Formula & Space group & Case & Theory & Result \\
\hline
La$_6$IrP$_2$Se$_3$ & P$\bar{1}$, triclinic & La$_\text{i}^{0}$ defect, 36-atom cell, chemical potentials of the pure elements & DFT-PBEsol & energy of formation 2.96 eV \\
SrMgIn3 & F222 & - & DFT-r2SCAN & unit-cell edge length a 6.643 angstrom; b 6.645 angstrom; cell length c 12.66 angstrom; density ρ 5.425 g/cm3; mean distance to the closest neighbouring atom 3.019 angstrom; average bond length from Sr to its 16 closest atoms 3.774 angstrom \\